Computed values

| Crystal | Case | Functional | Remark | Result |
|---|---|---|---|---|
| clean (110) surface of NiAl | reaction Hf(OtBu)4 → C16H35HfO4* + H* (by C-H scission; Hf(OtBu)4 = tetrakis(tert-butoxo)hafnium), 0.92 nm² periodic slab, gas held at 10 Pa | transition-state theory on optB88-vdW//r²SCAN+rVV10 | r2SCAN+rVV10 missed its lab check on sticking probabilities; assumes that the H is carried off; crowded by its periodic images | log10 of the net rate per site in s⁻¹, ignoring competing reactions (150 °C) 1.3; log10 of the net rate per site in s⁻¹, ignoring competing reactions (250 °C) 2.4; log10 of the net rate per site in s⁻¹, ignoring competing reactions (350 °C) 0.8; log10 of the net rate per site in s⁻¹, ignoring competing reactions (450 °C) -0.3 |
| clean (100) surface of TiN | reaction ZrCp(NMe2)3 → Zr(NMe2)3* + C5H5* (ZrCp(NMe2)3 = (cyclopentadienyl)tris(dimethylamido)zirconium), 1.16 nm² periodic slab, gas held at 10 Pa | transition-state theory on optB88-vdW//r²SCAN+rVV10 | r2SCAN+rVV10 missed its lab check on sticking probabilities; crowded by its periodic images; from a constrained structure, not a true saddle; with estimated vibrations | log10 of the rate constant of the reaction from the adsorbed state in s⁻¹ (250 °C) 2.2 |
| wurtzite CoO(0001) with 5.7 bridging OH per nm² (a model of cobalt's native oxide) | reaction O-H* + MoO2Cl2 → O-MoO2Cl* + HCl at a full inhibitor layer of 3-hexyne (bound by hexyne + H* → C6H11*; 2.8 per nm²), 1.40 nm² cell, gas at 10 Pa | transition-state theory on rev-vdW-DF2//r²SCAN+rVV10 | not checked against measurements; a higher saddle may lie on the way; an unconfirmed saddle; the separated products may be too high; this method nearly closes the oxide's gap; with estimated vibrations | log10 of the net rate per site in s⁻¹, ignoring competing reactions (250 °C) -9.0; log10 of the net rate per site in s⁻¹, ignoring competing reactions (400 °C) -7.2; log10 of the net rate per site in s⁻¹, ignoring competing reactions (550 °C) -5.9 |
| W (110), bare | reaction Hf(NMe2)4 → C8H23HfN4* + H* (by C-H scission; Hf(NMe2)4 = tetrakis(dimethylamido)hafnium) at a full inhibitor layer of tris(dimethylamino)(methyl)silane (bound by SiMe(NMe2)3 → SiC5H15N2* + C2H6N*; 1.3 per nm²), less one molecule per cell,, 1.48 nm² periodic slab, gas held at 10 Pa | transition-state theory on optB88-vdW//r²SCAN+rVV10 | not checked against measurements; with estimated vibrations | log10 of the net rate per site in s⁻¹, ignoring competing reactions (150 °C) 4.1; log10 of the net rate per site in s⁻¹, ignoring competing reactions (250 °C) 4.1; log10 of the net rate per site in s⁻¹, ignoring competing reactions (350 °C) 4.0 |
| pristine amorphous Al2O3 | reaction Ru(EtCp)2 → Ru(EtCp)* + EtCp* (Ru(EtCp)2 = bis(ethylcyclopentadienyl)ruthenium) at a full inhibitor layer of aniline (bound by aniline → C6H6N* + H*; 2.7 per nm²), less one molecule per cell,, 1.11 nm² periodic slab model | r²SCAN+rVV10 | not checked against measurements; an unconfirmed saddle; crowded by its periodic images; one patch of a glass that a learned potential made | activation barrier (from the adsorbed state) 4.24 eV |
| Mo(110), with half a layer of O in threefold hollows (2×1) | reaction Ru(EtCp)2 → C14H17Ru* + H* (by C-H scission, on the surface's metal atoms; Ru(EtCp)2 = bis(ethylcyclopentadienyl)ruthenium) at a full inhibitor layer of (dimethylamino)trimethylsilane (bound by SiMe3(NMe2) → SiC3H9* + C2H6N*; 1.1 per nm²), less one molecule per cell,, 1.82 nm² cell | r²SCAN+rVV10 | - | reacting C-H distance at the transition state 1.50 Å; reacting H-Mo distance at the transition state 1.83 Å; reacting C-Mo distance at the transition state 2.27 Å |
| amorphous WO3 with 4.1 OH/nm² (model of the native oxide on W) | HfCl4 adsorbed on a full inhibitor layer of 3-hexyne (bound by hexyne + H* → C6H11*; 2.7 per nm²), 1.46 nm² periodic slab, gas held at 10 Pa | transition-state theory on HSE06-D3(BJ)//r²SCAN+rVV10 | not checked against measurements; one patch of a glass that a learned potential made; with estimated vibrations | log10 of the equilibrium fractional coverage by the intact molecule, ignoring reactions (250 °C) -8.1 |
| bare Ru(0001) | reaction Ru(tmm)(CO)3 → Ru(tmm)(CO)3* (between the inhibitors; Ru(tmm)(CO)3 = tricarbonyl(trimethylenemethane)ruthenium) at a full inhibitor layer of FC6H4NH2 (bound by FC6H4NH2 → C6H5NF* + ½ H2; 2.5 per nm²), less one molecule per cell,, 1.57 nm² cell | optB88-vdW//r²SCAN+rVV10 | not checked against measurements; the top may be a constrained point on the way into the layer | transition-state energy (relative to the separated reactants) -0.09 eV; activation barrier (from the adsorbed state) 0.17 eV |
| bare cubic TaN(100), distorted | reaction hexyne → C6H10* (in which its C bonds to the surface's N; hexyne = 3-hexyne), 1.54 nm² cell | optB88-vdW//r²SCAN+rVV10 | not checked against measurements; a structure isn't fully relaxed; its electronic state is in doubt; the ideal slab's distortion is peculiar to this cell | reaction energy (from the separated reactants to the adsorbed products, with the surface annealed) -1.88 eV |
| a-InGaZnO4 slab with 6.9 surface OH per nm² | tricarbonyl(2,3-dimethylbutadiene)ruthenium adsorbed, 1.16 nm² periodic slab, gas held at 10 Pa | transition-state theory on rev-vdW-DF2//r²SCAN+rVV10 | not checked against measurements; one patch of a glass that a learned potential made; the slab has a lower form | log10 of the equilibrium fractional coverage by the intact molecule, ignoring reactions (250 °C) -7.9 |
| SiOCH, modeled as methylated amorphous SiO2 with 2.8 Si-CH3 and 1.4 OH per nm² | reaction Ru(PhEt)(Et-chd) → Ru(PhEt)* + Et-chd (Ru(PhEt)(Et-chd) = (1-ethyl-1,4-cyclohexadiene)(ethylbenzene)ruthenium) at a full inhibitor layer of butylphosphonic acid (bound by BuPO3H2 + OH* → PC4H10O3* + H2O; 0.7 per nm²), 1.45 nm² periodic slab, gas held at 10 Pa | transition-state theory on optB88-vdW//r²SCAN+rVV10 | not checked against measurements; no saddle was found; one patch of a glass that a learned potential made; the products lie above the transition state; the slab may have a lower form; with estimated vibrations | log10 of the net rate per site in s⁻¹, ignoring competing reactions (150 °C) -33.0; log10 of the net rate per site in s⁻¹, ignoring competing reactions (250 °C) -25.9; log10 of the net rate per site in s⁻¹, ignoring competing reactions (350 °C) -21.0 |
| hydroxylated monoclinic HfO2(-111), with 2.3 terminal OH and 2.3 bridging OH per nm² | reaction Mo(CO)6 → Mo(CO)5* + CO, 1.31 nm² cell, gas at 10 Pa | transition-state theory on optB88-vdW//r²SCAN+rVV10 | not checked against measurements; with estimated vibrations | Arrhenius activation energy of desorption of the gaseous product (250 °C) 0.59 eV; log10 of the rate constant of desorption of the gaseous product in s⁻¹ (250 °C) 10.1 |
| Cu native-oxide surrogate, Cu2O(100) with 5.6 bridging OH per square nanometer | reaction C2H5O* + H2O → EtOH + OH* at a full inhibitor layer of ethanol (bound by EtOH + OH* → C2H5O* + H2O; 5.6 per nm²), 1.43 nm² periodic slab, gas held at 10 Pa | transition-state theory on optB88-vdW//r²SCAN+rVV10 | r2SCAN+rVV10 missed its lab check on layers' densities and losses | log10 of the net rate per site in s⁻¹, ignoring competing reactions (150 °C) -7.7; log10 of the net rate per site in s⁻¹, ignoring competing reactions (250 °C) -6.1; log10 of the net rate per site in s⁻¹, ignoring competing reactions (350 °C) -4.9; log10 of the net rate per site in s⁻¹, ignoring competing reactions (450 °C) -4.1 |
| Si(110) slab with one H adsorbed on each Si atom of the top layer | reaction Si-H* + Ge2H6 → Si-GeH3* + GeH4, 1.25 nm² periodic slab, gas held at 10 Pa | transition-state theory on HSE06-D3(BJ)//r²SCAN+rVV10 | r2SCAN+rVV10 missed its lab check on sticking probabilities; a lower path may exist; an upper limit; with estimated vibrations | log10 of the net rate per site in s⁻¹, ignoring competing reactions (150 °C) -24.3; log10 of the net rate per site in s⁻¹, ignoring competing reactions (250 °C) -19.5; log10 of the net rate per site in s⁻¹, ignoring competing reactions (350 °C) -16.2; log10 of the net rate per site in s⁻¹, ignoring competing reactions (450 °C) -13.9 |
| amorphous MoO3 with 4.1 OH per nm² (a model of molybdenum's native oxide) | reaction O-H* + MoO2Cl2 → O-MoO2Cl* + HCl at a full inhibitor layer of ethanol (bound by EtOH + OH* → C2H5O* + H2O; 3.4 per nm²), less one molecule per cell,, 1.46 nm² cell | HSE06-D3(BJ)//r²SCAN+rVV10 | not checked against measurements; one patch of a glass that a learned potential made | reaction energy (from the separated reactants to the adsorbed products) -0.31 eV |
| Cu (100), bare | MoCl5 adsorbed on a full inhibitor layer of aniline (bound by aniline → C6H6N* + ½ H2; 3.9 per nm²), 1.01 nm² periodic slab model | r²SCAN+rVV10 | it binds more strongly between the inhibitors; the adsorbed precursor is ionized, so this holds only at about one per cell | shortest distance from the molecule's Cl to an inhibitor's H 2.68 Å; height of the precursor's Mo above the undisturbed layer's top heavy atom 1.5 Å; net Bader charge of the adsorbed molecule -0.60 e |
| Pt (111), bare | H2 adsorbed on a full inhibitor layer of acetylacetone (enol) (bound by Hacac → C5H7O2* + ½ H2; 2.4 per nm²), 1.67 nm² periodic slab model | rev-vdW-DF2//r²SCAN+rVV10 | r2SCAN+rVV10 missed its lab check on layers' densities and losses | molecular adsorption energy (negative if bound) -0.07 eV |
| Rh (111), bare | reaction Ru(EtCp)2 → C14H17Ru* + H* (by C-H scission; Ru(EtCp)2 = bis(ethylcyclopentadienyl)ruthenium) at a full inhibitor layer of butanethiol (bound by BuSH → C4H9S* + ½ H2; 7.0 per nm²), less one molecule per cell,, 0.99 nm² periodic slab, gas held at 10 Pa | transition-state theory on optB88-vdW//r²SCAN+rVV10 | not checked against measurements; a higher saddle may lie on the way; its electronic state is in doubt; r2SCAN+rVV10's magnetism here may be an artefact; the reference layer relaxed to a lower form; with estimated vibrations | Arrhenius activation energy of the reaction from the adsorbed state (250 °C) 3.83 eV; log10 of the rate constant of the reaction from the adsorbed state in s⁻¹ (250 °C) -23.9; log10 of the reverse rate constant in s⁻¹ (250 °C) 9.3; log10 of the reaction probability per collision (250 °C) -34.3 |
| hydroxylated ZrO2(-111) in the monoclinic phase, with 4.5 bridging OH/nm² | reaction Zr(NMe2)4 → Zr(NMe2)3* + NMe2* (Zr(NMe2)4 = tetrakis(dimethylamido)zirconium) at a full inhibitor layer of acetylacetone (enol) (bound by Hacac + OH* → C5H7O2* + H2O; 3.0 per nm²), 1.33 nm² periodic slab, gas held at 10 Pa | transition-state theory on r²SCAN+rVV10 | not checked against measurements; from a constrained structure, not a true saddle; the final products' energy is unknown; with estimated vibrations | log10 of the net rate per site in s⁻¹, ignoring competing reactions (150 °C) -44.7; log10 of the net rate per site in s⁻¹, ignoring competing reactions (250 °C) -37.8; log10 of the net rate per site in s⁻¹, ignoring competing reactions (350 °C) -33.0 |
| amorphous Si3N4 with 4.3 NH2 and 4.3 NH per nm² | reaction N-H* + Hf(NMe2)4 → N-Hf(NMe2)3* + HNMe2 (Hf(NMe2)4 = tetrakis(dimethylamido)hafnium) at a full inhibitor layer of pinacolborane (bound by HBpin + H* → BC6H12O2* + H2; 1.7 per nm²), 1.16 nm² cell, gas at 10 Pa | transition-state theory on HSE06-D3(BJ)//r²SCAN+rVV10 | not checked against measurements; its edge-sharing tetrahedra may be unusually reactive; one patch of a glass that a learned potential made; the slab has a lower form; with estimated vibrations | Arrhenius activation energy of the reaction from the adsorbed state (250 °C) 1.46 eV; log10 of the rate constant of the reaction from the adsorbed state in s⁻¹ (250 °C) -7.1; log10 of the reverse rate constant in s⁻¹ (250 °C) 10.5; log10 of the reaction probability per collision (250 °C) -18.7 |
| Co (0001), bare | reaction Ru(chd)(CO)3 → Ru(chd)(CO)2* + CO* (Ru(chd)(CO)3 = tricarbonyl(1,3-cyclohexadiene)ruthenium), 0.84 nm² periodic slab model | RPBE//r²SCAN+rVV10 | r2SCAN+rVV10 missed its lab check on barriers; a lower path may exist; a structure isn't fully relaxed | activation barrier (from the adsorbed state) -0.04 eV; transition-state energy (relative to the separated reactants) -0.01 eV |
| rutile SnO2(110), hydroxylated (terminal OH: 4.7 nm⁻², bridging OH: 4.7 nm⁻²) | reaction Ru(dmbd)(CO)3 → Ru(dmbd)(CO)2* + CO (Ru(dmbd)(CO)3 = tricarbonyl(2,3-dimethylbutadiene)ruthenium), 1.29 nm² periodic slab, gas held at 10 Pa | transition-state theory on HSE06-D3(BJ)//r²SCAN+rVV10 | r2SCAN+rVV10 missed its lab check on sticking probabilities; sensitive to the slab's thickness | Arrhenius activation energy of the reaction from the adsorbed state (250 °C) 1.60 eV; log10 of the rate constant of the reaction from the adsorbed state in s⁻¹ (250 °C) -2.3; log10 of the reverse rate constant in s⁻¹ (250 °C) 9.0; log10 of the reaction probability per collision (250 °C) -14.2 |
| clean (110) surface of RuO2 | reaction Hf(NMe2)4 → C8H23HfN4* + H* (by C-H scission; Hf(NMe2)4 = tetrakis(dimethylamido)hafnium), 1.18 nm² periodic slab, gas held at 10 Pa | transition-state theory on optB88-vdW//r²SCAN+rVV10 | r2SCAN+rVV10 missed its lab check on sticking probabilities; its electronic state is in doubt; r2SCAN+rVV10's magnetism here may be an artefact; with estimated vibrations | log10 of the rate constant of the reaction from the adsorbed state in s⁻¹ (250 °C) 12.3 |